First-principles data

hexagonal AlN (P63mc) in which Sn substitutes for 1.39% of the Al (dopant concentration 6.7×10²⁰ cm⁻³) (periodically repeated neutral dopants, lattice constants fixed at the undoped r2SCAN values, no SOC) was studied in DFT (r2SCAN) (remark: not checked against measurements), where its mean energy of the majority-spin Sn p level in the conduction band (above the valence band edge) equals 5.41 eV, its bottom of the majority-spin Sn p level in the conduction band (above the valence band edge) equals 5.23 eV, its top of the majority-spin Sn p level in the conduction band (above the valence band edge) equals 5.48 eV, its filling of the majority-spin Sn p level in the conduction band equals 0.0 % and its share on Sn of the majority-spin Sn p level in the conduction band equals 33 %.